First-principles data

r2SCAN gives Sc₅Ga₂Si (space group I4/mcm) a volume of 20.3 Å³/atom.
r2SCAN gives Ca₂PtH₄ (space group Pmmn) a mean electron mass of 0.66 m_e.